Computed values

Compound, Symmetry, Method, Remark, Result
monoclinic In₃AlN₃As, Cm, DFT-HSE06, -, volume 16.6 Å³ per atom
orthorhombic CoCuIn₂, Imm2, DFT-HSE06, doubtful: the cell isn't fully relaxed, density of states within about 0.2 eV of the Fermi level 0.228 states/eV per atom; spin polarisation near the Fermi level -2.48 %; largest spin moment on one atom 1.969 μB
monoclinic Ga₂AlSbAs₂, Cm, PET-OMat-S (machine-learned potential), -, formation energy -0.29 eV per atom
LaFeGa5, P4/mmm, PET-OMat-S (machine-learned potential), not the ground state, formation energy -0.37 eV per atom